Simulation summary

| compound | space group | case | method | remark | result |
|---|---|---|---|---|---|
| amorphous InGaZnO4 of low density (4.75 g/cm³) | - | O atom (neighbours Zn at 2.00 Å (which has 4 O), Zn at 2.05 Å (4 O), In at 2.11 Å (6 O), In at 2.15 Å (5 O)), defect-free, quenched sample 6 | LAK ΔSCF on r2SCAN geometries | not checked against measurements; a learned potential made the glass | core-level O 1s binding-energy shift (relative to its element's mean in the defect-free film) -0.30 eV |
| clean cubic TaN(100) in a distorted geometry | - | O atom (bonded to Ta of the surface) of reacted O3 (split into 3 × O (on Ta)), adsorbed at a surface density of 0.65 × 10¹⁴ per cm² | RPBE ΔSCF on r2SCAN+rVV10 geometries | not checked against measurements; the thin slab distorts; the surface is metastable, as it has a lower form; the slab is probably too thin, so it may be 0.4 eV off; other products may be lower | core-level O 1s binding-energy shift (relative to O bonded to O in gaseous O3, after adding the adsorbate-free surface's work function) -8.50 eV |
| In2O3 (amorphous) | - | O atom (of a hydroxyl; neighbours In at 2.20 Å (which has 5 O), In at 2.21 Å (5 O), In at 2.62 Å (6 O); H at 0.995 Å; 1.0 Å from the defect) at interstitial H (charge +1; as a hydroxyl; nearest metals In at 2.6 Å, In at 2.7 Å, In at 2.8 Å, In at 2.9 Å and In at 3.1 Å) | LAK ΔSCF on r2SCAN geometries | a learned potential made the glass; without the cell's charged background, about 0.2 eV higher per unit of positive charge | core-level O 1s binding-energy shift (relative to its element's mean in the defect-free film) 1.65 eV |
| metal-insulator-metal stack of amorphous HfO2 and amorphous SiO2 with TiN(001) electrodes (oxygen excess of 1.7 nm⁻²) | - | O atom (bonded to 2 Hf at 1.91 to 1.97 Å with an angle of 135°; 4.7 Å into the amorphous HfO2 from the electrode's outer plane) in a stack | r2SCAN ΔSCF | atoms' shifts narrowly missed their lab check; one small model of the interface; the shift's zero is unsure by a few tenths of an eV | core-level O 1s binding-energy shift (relative to the mean line 3 to 5.5 Å from the metal in the amorphous HfO2) -0.44 eV |
| GaN with SiO2 films on its polar faces | - | O atom (bonded to 3 Si at 1.76 to 1.84 Å; 2.8 Å from the defect's centre; 2.9 Å into the amorphous SiO2 from the interface at the Ga face (0001) of GaN) at an O vacancy (charge +2; 4.4 Å into the amorphous SiO2 from the interface at the Ga face (0001) of GaN) in a stack | r2SCAN ΔSCF on HSE06 geometries | atoms' shifts narrowly missed their lab check; one small model of the interface; includes a wider rearrangement of the stack; atoms move off their sites; the defect has rebonded away from its first site | core-level O 1s binding-energy shift (relative to the same atom without the defect) 2.29 eV |
| rutile SnO2 | P4_2/mnm | vacancy on the tin sublattice adjacent to an antimony dopant on a tin site, charge -3, atom: O with 1 Sb at 1.89 Å and 1 Sn at 1.97 Å, 1.9 Å from the defect | HSE06 ΔSCF on r2SCAN geometries | such values missed their lab check | core-level O 1s binding-energy shift (relative to the perfect crystal) -1.90 eV |
| anatase TiO2 | I4_1/amd | hydrogen interstitial defect adjacent to a magnesium dopant on a titanium site, charge -1, atom: O with 2 Ti at 1.86 Å and 1 Mg at 2.10 Å, 2.1 Å from the defect | r2SCAN ΔSCF | such values missed their lab check | core-level O 1s binding-energy shift (relative to the perfect crystal) -0.38 eV; initial-state part of the O 1s shift (relative to the perfect crystal) -0.47 eV; final-state (screening) part of the O 1s shift (relative to the perfect crystal) 0.09 eV |
| Si0.5Ge0.5(100)-(2×1), with one H on each dimer atom | - | O atom (bonded to 2 Si of the surface) of adsorbed atomic O, coverage 0.82 per nm² | PBEsol ΔSCF on r2SCAN+rVV10 geometries | not checked against measurements; one random arrangement of the alloy; a bond of the surface opens | core-level O 1s binding-energy shift (relative to O bonded to 2 H in gaseous H2O) -4.01 eV |
| clean (100)-oriented TiN surface | - | O atom (in CHO2; bonded to C, and to Ti of the surface; one of 2 alike) of reacted HCOOH (split into CHO2 (on Ti) and H (on N)), adsorbed at a surface density of 0.86 × 10¹⁴ per cm² | PBEsol ΔSCF on r2SCAN+rVV10 geometries | not checked against measurements; other products may be lower | core-level O 1s binding-energy shift (relative to O bonded to C in gaseous HCOOH, after adding the adsorbate-free surface's work function) -3.87 eV |
| Al2O3/SiO2 on a (001)-oriented silicon substrate | - | O atom (bonded to 2 Si at 1.61 to 1.65 Å with an angle of 138°; 3.4 Å from the defect's centre; 0.8 Å into the amorphous SiO2 from the Si/SiO2 interface at the channel's lower face) at a Si dangling bond (backed by three Si) (charge 0; spin moment 1 μB; 0.7 Å into the Si from the Si/SiO2 interface at the channel's lower face) in a stack | r2SCAN ΔSCF on HSE06 geometries | atoms' shifts narrowly missed their lab check; one small model of the interface; the mean of any spin-split line | core-level O 1s binding-energy shift (relative to the same atom without the defect) -0.02 eV |
| Hf0.5Zr0.5O2/SiO2 on a (001)-oriented silicon substrate | - | O atom (bonded to 2 Zr at 2.03 to 2.09 Å and 1 Hf at 2.12 Å; 4.1 Å into the amorphous Hf0.5Zr0.5O2 from the SiO2/Hf0.5Zr0.5O2 interface nearest the channel's upper face) in a stack | PBEsol ΔSCF on HSE06 geometries | atoms' shifts narrowly missed their lab check; one small model of the interface; a final state kept from drawing electrons into an empty level; includes this model's interface dipole | core-level O 1s binding-energy shift (relative to the mean line inside the amorphous SiO2 on the channel's upper face) -1.13 eV; initial-state part of the O 1s shift (relative to the mean line inside the amorphous SiO2 on the channel's upper face) 0.28 eV; final-state (screening) part of the O 1s shift (relative to the mean line inside the amorphous SiO2 on the channel's upper face) -1.41 eV |
| monoclinic HfO2 | P21/c | Cu on Hf's site, charge -3, atom: O with 3 Hf at 2.04 to 2.15 Å, 3.1 Å from the defect | r2SCAN ΔSCF | such values missed their lab check | core-level O 1s binding-energy shift (relative to the same site in the perfect crystal) -1.37 eV; core-level O 1s binding-energy shift (relative to the mean over O's sites in the perfect crystal) -1.13 eV; initial-state part of the O 1s shift (relative to the same site in the perfect crystal) -1.32 eV; final-state (screening) part of the O 1s shift (relative to the same site in the perfect crystal) -0.05 eV |
| α-cristobalite SiO2(101) with 4.9 Si-H per nm² | - | O atom (in OH; bonded to H, and to Si of the surface) of reacted atomic O (turned into OH (with H from the slab, on Si)), adsorbed at a surface density of 0.61 × 10¹⁴ per cm² | r2SCAN ΔSCF on r2SCAN+rVV10 geometries | not checked against measurements; other products may be lower | core-level O 1s binding-energy shift (relative to O bonded to 2 H in gaseous H2O) -1.33 eV; initial-state part of the O 1s shift (relative to O bonded to 2 H in gaseous H2O) 0.48 eV; final-state (screening) part of the O 1s shift (relative to O bonded to 2 H in gaseous H2O) -1.81 eV |
| amorphous Al2O3 with 7.2 OH groups/nm² | - | O atom (in C2F3O2; bonded to C; accepting 2 H bonds from O) of reacted CF3COOH (split into C2F3O2 (on Al) and H (on O)), adsorbed at a surface density of 0.90 × 10¹⁴ per cm² | HSE06 ΔSCF on r2SCAN+rVV10 geometries | not checked against measurements; one small patch, and a learned potential made the glass; the surface is metastable, as it has a lower form; other products may be lower | core-level O 1s binding-energy shift (relative to O bonded to C in gaseous CF3COOH) -1.71 eV |
| a-In–Ga–Zn–O with cation ratio In:Ga:Zn = 3:1:1 | - | O atom (neighbours Ga at 1.83 Å (which has 4 O), Zn at 2.02 Å (4 O), In at 2.22 Å (5 O), In at 2.41 Å (6 O); 3.08 Å from the defect) at an O vacancy (charge +2; the missing O was bonded to 2 In, 1 Ga and 1 Zn; nearest metals Zn at 2.1 Å, In at 2.5 Å, In at 2.5 Å, Ga at 2.7 Å and In at 3.5 Å) | HSE06 ΔSCF on r2SCAN geometries | not checked against measurements; a learned potential made the glass; includes a lasting rearrangement of the glass; without the cell's charged background, about 0.2 eV higher per unit of positive charge | core-level O 1s binding-energy shift (relative to its element's mean in the defect-free film) 0.37 eV |
| amorphous Al2O3/monolayer WSe2 stack | - | O atom (bonded to 4 Al at 1.78 to 2.05 Å; 3.1 Å into the amorphous Al2O3 from the interface) in a stack | r2SCAN ΔSCF on HSE06+D3(BJ) geometries | atoms' shifts narrowly missed their lab check; one small model of the interface | core-level O 1s binding-energy shift (relative to the mean line inside the amorphous Al2O3) -0.53 eV |
| a-In–Ga–Zn–O with cation ratio In:Ga:Zn = 5:1:6 | - | O atom (neighbours Zn at 2.01 Å (which has 4 O), Zn at 2.04 Å (4 O), Zn at 2.06 Å (4 O), In at 2.08 Å (4 O); 2.42 Å from the defect) at an O vacancy holding one H (charge +1; as H on metal; the missing O was bonded to 2 In and 2 Zn; nearest metals Zn at 2.0 Å, In at 2.3 Å, Zn at 2.4 Å, In at 2.5 Å and Zn at 2.9 Å) | LAK ΔSCF on r2SCAN geometries | not checked against measurements; a learned potential made the glass; without the cell's charged background, about 0.2 eV higher per unit of positive charge | core-level O 1s binding-energy shift (relative to its element's mean in the defect-free film) 0.10 eV |
| bare Cu(111) | - | O atom (bonded to C, and to Cu of the surface) of intact adsorbed benzaldehyde, coverage 1.14 per nm² | PBEsol ΔSCF on r2SCAN+rVV10 geometries | not checked against measurements | core-level O 1s binding-energy shift (relative to O bonded to C in gaseous benzaldehyde, after adding the adsorbate-free surface's work function) -2.15 eV |
| monoclinic ZrO2 | - | silicon dopant on a zirconium site, charge 0, atom: O with 3 Zr at 2.09 to 2.15 Å, 3.0 Å from the defect | PBEsol ΔSCF on r2SCAN geometries | such values missed their lab check | core-level O 1s binding-energy shift (relative to the same site in the perfect crystal) -0.69 eV; core-level O 1s binding-energy shift (relative to the mean over O's sites in the perfect crystal) -0.47 eV |
| W(001)/Hf0.5Zr0.5O2 (orthorhombic)/W(001) + 6.0 O/nm² | - | added O atom (bonded to 4 W at 1.95 to 2.12 Å; in the electrode's outer plane that the polarization points away from) at interstitial O (in the electrode's outer plane that the polarization points away from) in a stack | LAK ΔSCF on r2SCAN geometries | atoms' shifts narrowly missed their lab check; one small model of the interface; the stack has a lower, rebuilt form; the shift's zero is unsure by a few tenths of an eV | core-level O 1s binding-energy shift (relative to the mean line 3 to 5.5 Å from the metal in the orthorhombic Hf0.5Zr0.5O2 without the defect) 1.35 eV |
| Si(001)–SiO2 interface model 3 | - | O atom (bonded to 2 Si at 1.61 to 1.62 Å with an angle of 157°; 4.7 Å into the amorphous SiO2 from the interface) in a stack | HSE06 ΔSCF | atoms' shifts narrowly missed their lab check; one small model of the interface | core-level O 1s binding-energy shift (relative to the mean line inside the amorphous SiO2) 0.14 eV |
| amorphous SiO2 on an amorphous InGaZnO4 substrate | - | O atom (bonded to 1 H at 0.99 Å, 1 Ga at 1.89 Å, 1 In at 2.15 Å and 1 Zn at 2.27 Å; bonded to the added H; 1.4 Å into the amorphous InGaZnO4 from the interface) at an O vacancy with added 2 H (charge +2; 1.0 Å into the amorphous SiO2 from the interface) in a stack | r2SCAN ΔSCF on HSE06 geometries | atoms' shifts narrowly missed their lab check; one small model of the interface; includes a wider rearrangement of the stack | core-level O 1s binding-energy shift (relative to the same atom without the defect) 2.04 eV |
| Ru(0001)-p(2×2)-O (θ = 1/4, hcp sites) | - | O atom (in CO; bonded to C) of the adsorbed product of the step Ru(dmbd)(CO)3 → Ru(dmbd)(CO)2* + CO* (dmbd = 2,3-dimethylbutadiene), adsorbed at a surface density of 0.99 × 10¹⁴ per cm² | r2SCAN ΔSCF on r2SCAN+rVV10 geometries | not checked against measurements; the product may have lower forms | core-level O 1s binding-energy shift (relative to O bonded to C in gaseous Ru(dmbd)(CO)3, after adding the adsorbate-free surface's work function) -2.03 eV; initial-state part of the O 1s shift (relative to O bonded to C in gaseous Ru(dmbd)(CO)3, after adding the adsorbate-free surface's work function) 0.36 eV; final-state (screening) part of the O 1s shift (relative to O bonded to C in gaseous Ru(dmbd)(CO)3, after adding the adsorbate-free surface's work function) -2.39 eV |
| OH- and H-passivated Si(100)-2×1 (one of each per dimer, OH lining one side of the row and H the other) | - | O atom (in C2H4O2; bonded to H and C) of reacted acetic acid (inserted into a surface Si-Si bond), adsorbed at a surface density of 0.85 × 10¹⁴ per cm² | PBEsol ΔSCF on r2SCAN+rVV10 geometries | not checked against measurements; other products may be lower | core-level O 1s binding-energy shift (relative to O bonded to H and C in gaseous AcOH) -2.75 eV |